a tunnelling model on r²SCAN (VASP, relaxed) run on Al_Ge substitutional defect with 2 Ti, 1 Ge and 2 Si nearest neighbors at site 3 in plane 1 of Si₀.₅Ge₀.₅/a-Ti₀.₃₃(Si,Ge)0.67 interface sample 3 finished: decimal logarithm of the specific contact resistivity in ohm cm² = -9.13
HSE06 + SOC run on boron dopant replacing silicon at site 8 of atomic plane 5 (coordinated by 4 Si) at the interface between silicon and amorphous Ti₀.₅₀Si₀.₅₀, wide sample 1 finished: energy of segregation from the bulk = -0.922 eV, ΔΦBn = 0.491 eV
HSE06 run on single H hop via Si⁰-Si²⁺-O (Si(001)/SiO₂ interface, model A, entry #30, r(Si-Si) = 2.39 Å, θ(Si-O-Si) = 141°, ε = +1.0%, q = +1) finished: defect formation energy E_form (atom referenced to its energy in c-Si, reference host in the same charge state) = -1.53 eV, reaction energy of the hop = 0.129 eV, activation energy for migration = 1.73 eV
r2SCAN run on B_Ge at the a-Ti₀.₅₀(Si,Ge)0.50/Si₀.₅Ge₀.₅ contact (plane 3, site 5, 2 Ge + 2 Si neighbours, wide sample 7) finished: ΔV (doped − undoped) = -12.5 Å^3, energy remaining after the dopant is removed = 0.00099 eV, magnitude of the volume change remaining once the dopant is removed = 0.24 Å^3
MP2 (Psi4) run on reaction in which (H₃C)₃Si–OCH₂F eliminates CH₂O finished: ΔE‡ = 1.605 eV, reaction energy ΔE = -0.007 eV
PET-MAD (a learned potential) run on a Σ3(111) grain boundary in Ir with O in hole 1 finished: per-defect segregation energy = -1.58 eV, GB excess volume = 1.24 angstrom
LDA (CP2K, unrelaxed, basis: double-ζ polarised) run on a (20-21) grain boundary in Ru with its roomy atom taken out finished: specific resistance = 0.7518 fΩ m²
PET-MAD (a learned potential) run on Ru (101̄3) GB structure 2 with C_i at site 1 and C_Ru at the loose site finished: per-defect segregation energy = 0.339 eV, GB excess volume = 0.860 angstrom